First-principles data

| Compound | Space group | Theory | Mean density of states in a window of roughly ±0.2 eV centred on EF [states/eV per atom] |
|---|---|---|---|
| Nb2VW | Fm-3m | PBEsol+SOC | 1.284 |
| Y3Zn2 | Cmmm | HSE06 | 0.833 |